formula  space group  functional  TCR at 300 K [% per K]  77 K resistivity [μΩ-cm]  resistivity of a 8 nm nanowire along the most favorable of the three axes at 300 K [μΩ-cm]  300 K current-weighted mean free path of conduction electrons [nm]  Drude lifetime τD at T = 300 K [fs]  electron thermal conductivity ke at 300 K (WF law) [W/(m K)]
ScGe  Cmcm  DFT-r2SCAN  0.38  2.7  17  8.3  14  34
Sr2N  R-3m  DFT-r2SCAN  0.38  1.2  28  45  85  87
Pd₅AgP  No. 123  DFT-r2SCAN  0.36  1.6  24  15  20  76
Pd₆AlSe₂  No. 107  DFT-r2SCAN  0.34  17  77  3.2  7.2  9.2
HoB2C2  P4/mbm  DFT-r2SCAN  0.47  1.4  34  9.9  10  43
MgRh6P4  P-6m2  DFT-r2SCAN  0.36  17  130  2.6  7.4  7.2
Y₃Ir₂In₃  No. 189  DFT-r2SCAN  0.34  12  56  4.0  6.0  14
niobium triselenide  No. 11  DFT-PBEsol  0.35  46  140  2.9  6.4  2.9
ErAu₃  No. 59  DFT-r2SCAN  0.34  3.4  28  12  13  48
NbVP  No. 62  DFT-r2SCAN  0.39  4.3  40  3.3  7.5  20
spinel CuRh₂S₄  No. 227  DFT-r2SCAN  0.37  31  230  1.4  6.6  3.5
InZr₃N₂  No. 194  DFT-r2SCAN  0.41  10  110  2.9  7.6  8.2